{"formula": "the reaction CH3CH(CH2)NCHCNC* → CH3C(CH2)NCHCNC* + H* on Ni-terminated δ-Ni2Si(100) (axes b < a < c)", "xc": "rev-vdW-DF2", "TS C···H distance (bond cleavage) [angstrom]": 1.36, "rigid-slab imaginary frequency at the first-order saddle point, given as a positive number [cm⁻¹]": 263, "net Bader charge on the adsorbate in the activated complex [e]": -0.94, "ZPE correction to the forward barrier [eV]": -0.14}
{"formula": "decomposition step of surface-bound cyclic CH(O)CHCH₂CH₂CHCH to cyclic CH(O)CHCH₂CHCHCH plus adsorbed H on Ir(111)", "xc": "rev-vdW-DF2", "TS C···H distance (bond cleavage) [angstrom]": 1.45, "rigid-slab imaginary frequency at the first-order saddle point, given as a positive number [cm⁻¹]": 715, "net Bader charge on the adsorbate in the activated complex [e]": -0.42, "ZPE correction to the forward barrier [eV]": -0.11}
{"formula": "surface reaction CCHCHC(CH)CHC_ads → CCHCHC(C)CHC_ads + H_ads on single-crystal Rh(111)", "xc": "rev-vdW-DF2", "TS C···H distance (bond cleavage) [angstrom]": 1.59, "rigid-slab imaginary frequency at the first-order saddle point, given as a positive number [cm⁻¹]": 788, "net Bader charge on the adsorbate in the activated complex [e]": -0.83, "ZPE correction to the forward barrier [eV]": -0.13}
{"formula": "conversion of adsorbed CH₃CH and adsorbed oxygen into adsorbed CH₂CH and adsorbed OH on Pt(111)", "xc": "rev-vdW-DF2", "TS C···H distance (bond cleavage) [angstrom]": 1.37, "hydrogen-oxygen distance in the activated complex (bond being formed) [angstrom]": 1.28, "rigid-slab imaginary frequency at the first-order saddle point, given as a positive number [cm⁻¹]": 1263, "net Bader charge on the adsorbate in the activated complex [e]": -0.46, "ZPE correction to the forward barrier [eV]": -0.13}
{"formula": "elementary step CHOH* → COH* + H* on the Si-terminated (011) surface of IrSi (axes b < a < c)", "xc": "rev-vdW-DF2", "TS C···H distance (bond cleavage) [angstrom]": 1.55, "rigid-slab imaginary frequency at the first-order saddle point, given as a positive number [cm⁻¹]": 760, "net Bader charge on the adsorbate in the activated complex [e]": -0.06, "ZPE correction to the forward barrier [eV]": -0.15}
{"formula": "reaction iPr-amd* → CH3CH(CH3)NC(CH3)NC(CH3)CH3* + H* on Cu(111)", "case": "iPr-amd: N,N'-diisopropylacetamidinate", "xc": "rev-vdW-DF2", "TS C···H distance (bond cleavage) [angstrom]": 1.86, "rigid-slab imaginary frequency at the first-order saddle point, given as a positive number [cm⁻¹]": 424, "net Bader charge on the adsorbate in the activated complex [e]": -0.41, "ZPE correction to the forward barrier [eV]": -0.20}
{"formula": "reaction Ru(C2H5)Cp(CO)2* → Ru(C2H4)Cp(CO)2* + H* on Ru(0001) precovered with 10.1 H per nm²", "case": "slab area 1.59 × 10⁻¹⁴ cm² per cell", "xc": "rev-vdW-DF2", "remark": "the search may have missed a lower arrangement of the layer", "TS C···H distance (bond cleavage) [angstrom]": 1.57, "rigid-slab imaginary frequency at the first-order saddle point, given as a positive number [cm⁻¹]": 961, "net Bader charge on the adsorbate in the activated complex [e]": -0.86, "ZPE correction to the forward barrier [eV]": -0.17}
{"formula": "conversion of adsorbed CH₂C(C)CH₂ and adsorbed oxygen into adsorbed CH₂C(C)CH and adsorbed OH on Mo(111)", "xc": "rev-vdW-DF2", "TS C···H distance (bond cleavage) [angstrom]": 1.45, "hydrogen-oxygen distance in the activated complex (bond being formed) [angstrom]": 1.27, "rigid-slab imaginary frequency at the first-order saddle point, given as a positive number [cm⁻¹]": 1428, "net Bader charge on the adsorbate in the activated complex [e]": -2.39, "ZPE correction to the forward barrier [eV]": -0.12}
{"formula": "the reaction CH3CH2CH2CH2* → CH3CH2CH2CH* + H* on Ni/Si-terminated NiSi(111)", "xc": "rev-vdW-DF2", "remark": "the barrier may be too low, as DFT didn't follow the whole path", "TS C···H distance (bond cleavage) [angstrom]": 1.87, "rigid-slab imaginary frequency at the first-order saddle point, given as a positive number [cm⁻¹]": 592, "net Bader charge on the adsorbate in the activated complex [e]": -0.94, "ZPE correction to the forward barrier [eV]": -0.14}
{"formula": "CH₃CHCH* dissociation to CH₃CCH* + H* over the hexagonal MoSi₂(101̄1) surface with Si termination", "xc": "rev-vdW-DF2", "TS C···H distance (bond cleavage) [angstrom]": 1.67, "rigid-slab imaginary frequency at the first-order saddle point, given as a positive number [cm⁻¹]": 860, "net Bader charge on the adsorbate in the activated complex [e]": -1.73, "ZPE correction to the forward barrier [eV]": -0.17}
{"formula": "the reaction CH3* → CH2* + H* on Al/Ni-terminated NiAl(110) precovered with 8.5 CH3 per nm²", "case": "0.94 nm² cell", "xc": "rev-vdW-DF2", "remark": "the layer rearranges into a higher form than its reference, and a lower one may exist", "TS C···H distance (bond cleavage) [angstrom]": 1.89, "rigid-slab imaginary frequency at the first-order saddle point, given as a positive number [cm⁻¹]": 533, "net Bader charge on the adsorbate in the activated complex [e]": -0.78, "ZPE correction to the forward barrier [eV]": -0.18}
{"formula": "surface decomposition of CH₂CH* to C₂H₂* + H* on the Al termination of RuAl(100)", "xc": "rev-vdW-DF2", "TS C···H distance (bond cleavage) [angstrom]": 1.85, "rigid-slab imaginary frequency at the first-order saddle point, given as a positive number [cm⁻¹]": 554, "net Bader charge on the adsorbate in the activated complex [e]": -2.25, "ZPE correction to the forward barrier [eV]": -0.16}
{"formula": "decomposition of chemisorbed or physisorbed CH₃CH₂CH₂CH to surface-bound CH₃CH₂CH₂C and H on Al/Ir-terminated IrAl(110)", "xc": "rev-vdW-DF2", "TS C···H distance (bond cleavage) [angstrom]": 1.42, "rigid-slab imaginary frequency at the first-order saddle point, given as a positive number [cm⁻¹]": 274, "net Bader charge on the adsorbate in the activated complex [e]": -0.76, "ZPE correction to the forward barrier [eV]": -0.13}
{"formula": "C₂H₅(ads) → C₂H₄(ads) + H(ads) on θ-CuAl₂(001) (Al termination, N precoverage 10.9 nm⁻²)", "case": "slab area 1.46 × 10⁻¹⁴ cm² per cell", "xc": "rev-vdW-DF2", "remark": "the surface itself rearranges; may include a further rebuilding of the surface", "TS C···H distance (bond cleavage) [angstrom]": 1.91, "rigid-slab imaginary frequency at the first-order saddle point, given as a positive number [cm⁻¹]": 294, "net Bader charge on the adsorbate in the activated complex [e]": -0.78, "ZPE correction to the forward barrier [eV]": -0.13}
{"formula": "HCO* ⟶ CO* + H* at the Al-terminated (110) facet of γ-phase TiAl", "xc": "rev-vdW-DF2", "TS C···H distance (bond cleavage) [angstrom]": 1.55, "rigid-slab imaginary frequency at the first-order saddle point, given as a positive number [cm⁻¹]": 806, "net Bader charge on the adsorbate in the activated complex [e]": -2.19, "ZPE correction to the forward barrier [eV]": -0.15}
{"formula": "CHCHCCHCH* dissociation into CHCHCCHC* and H* on the Si-terminated C49-TiSi₂(021) surface (a < c < b)", "xc": "rev-vdW-DF2", "TS C···H distance (bond cleavage) [angstrom]": 1.61, "rigid-slab imaginary frequency at the first-order saddle point, given as a positive number [cm⁻¹]": 1011, "net Bader charge on the adsorbate in the activated complex [e]": -3.08, "ZPE correction to the forward barrier [eV]": -0.16}
{"formula": "surface reaction CH₃C(O)NCH₂_ads → CH₃C(O)NCH_ads + H_ads on single-crystal Ni(111)", "xc": "rev-vdW-DF2", "TS C···H distance (bond cleavage) [angstrom]": 1.64, "rigid-slab imaginary frequency at the first-order saddle point, given as a positive number [cm⁻¹]": 861, "net Bader charge on the adsorbate in the activated complex [e]": -0.67, "ZPE correction to the forward barrier [eV]": -0.16}
{"formula": "surface reaction Co(C₂H₅)Cl_ads → Co(C₂H₄)Cl_ads + H_ads on single-crystal Co(0001)", "xc": "rev-vdW-DF2", "TS C···H distance (bond cleavage) [angstrom]": 1.45, "rigid-slab imaginary frequency at the first-order saddle point, given as a positive number [cm⁻¹]": 683, "net Bader charge on the adsorbate in the activated complex [e]": -0.55, "ZPE correction to the forward barrier [eV]": -0.13}
{"formula": "decomposition of chemisorbed or physisorbed CH₃NCH₂ to surface-bound CH₃NCH and H on Co/Si-terminated CoSi(100)", "xc": "rev-vdW-DF2", "TS C···H distance (bond cleavage) [angstrom]": 1.64, "rigid-slab imaginary frequency at the first-order saddle point, given as a positive number [cm⁻¹]": 563, "net Bader charge on the adsorbate in the activated complex [e]": -0.66, "ZPE correction to the forward barrier [eV]": -0.15}
{"formula": "CH₃CH* → CH₃C* + H* on the Mo/N-terminated β-Mo₂N(001) surface", "xc": "rev-vdW-DF2", "TS C···H distance (bond cleavage) [angstrom]": 1.43, "rigid-slab imaginary frequency at the first-order saddle point, given as a positive number [cm⁻¹]": 616, "net Bader charge on the adsorbate in the activated complex [e]": -0.88, "ZPE correction to the forward barrier [eV]": -0.07}
{"formula": "reaction N(CH₃)₂* → CH₃NCH₂* + H* on Ru/Si-terminated CsCl-type RuSi(110)", "xc": "rev-vdW-DF2", "TS C···H distance (bond cleavage) [angstrom]": 1.55, "rigid-slab imaginary frequency at the first-order saddle point, given as a positive number [cm⁻¹]": 736, "net Bader charge on the adsorbate in the activated complex [e]": -0.74, "ZPE correction to the forward barrier [eV]": -0.13}
{"formula": "surface decomposition of CH₃CC* to CH₂CC* + H* on the Al termination of Al₃Ti(110)", "xc": "rev-vdW-DF2", "TS C···H distance (bond cleavage) [angstrom]": 1.70, "rigid-slab imaginary frequency at the first-order saddle point, given as a positive number [cm⁻¹]": 1096, "net Bader charge on the adsorbate in the activated complex [e]": -3.13, "ZPE correction to the forward barrier [eV]": -0.17}
{"formula": "decomposition of chemisorbed or physisorbed CH₃NH to surface-bound CH₂NH and H on Al/Rh-terminated RhAl(110)", "xc": "rev-vdW-DF2", "TS C···H distance (bond cleavage) [angstrom]": 1.60, "rigid-slab imaginary frequency at the first-order saddle point, given as a positive number [cm⁻¹]": 812, "net Bader charge on the adsorbate in the activated complex [e]": -0.69, "ZPE correction to the forward barrier [eV]": -0.15}
{"formula": "decomposition of chemisorbed or physisorbed CH₃CH(C)CH₃ to surface-bound CH₃C(C)CH₃ and H on Al/Co-terminated CoAl(110)", "xc": "rev-vdW-DF2", "TS C···H distance (bond cleavage) [angstrom]": 1.53, "rigid-slab imaginary frequency at the first-order saddle point, given as a positive number [cm⁻¹]": 777, "net Bader charge on the adsorbate in the activated complex [e]": -0.87, "ZPE correction to the forward barrier [eV]": -0.16}
{"formula": "decomposition of chemisorbed or physisorbed CH₃CH(CH₃)O to surface-bound CH₃C(CH₃)O and H on N/Ti-terminated TiN(100)", "xc": "rev-vdW-DF2", "TS C···H distance (bond cleavage) [angstrom]": 2.51, "rigid-slab imaginary frequency at the first-order saddle point, given as a positive number [cm⁻¹]": 77, "net Bader charge on the adsorbate in the activated complex [e]": -0.60, "ZPE correction to the forward barrier [eV]": -0.18}
{"formula": "surface decomposition of CHCHC* to CCHC* + H* on the Al termination of Al₃Ta(110)", "xc": "rev-vdW-DF2", "remark": "a much lower path may exist", "TS C···H distance (bond cleavage) [angstrom]": 1.41, "rigid-slab imaginary frequency at the first-order saddle point, given as a positive number [cm⁻¹]": 620, "net Bader charge on the adsorbate in the activated complex [e]": -3.31, "ZPE correction to the forward barrier [eV]": -0.14}
{"formula": "the reaction (Cp)* → cyclo[CCHCHCHCH]* + H* on Si-terminated CoSi2(111)", "xc": "rev-vdW-DF2", "TS C···H distance (bond cleavage) [angstrom]": 1.58, "rigid-slab imaginary frequency at the first-order saddle point, given as a positive number [cm⁻¹]": 754, "net Bader charge on the adsorbate in the activated complex [e]": -0.84, "ZPE correction to the forward barrier [eV]": -0.15}